| Compound | Space group | Case | Theory | Volume [Å³/atom] |
|---|---|---|---|---|
| BaPbTiNbO6 | I4/mmm | at 3 GPa | r²SCAN | 12.9 |
| La-Fe-Cu-Al compound LaFeCuAl5 | Imm2, no. 44 | - | MACE-MPA-0 (machine-learned potential) | 17.5 |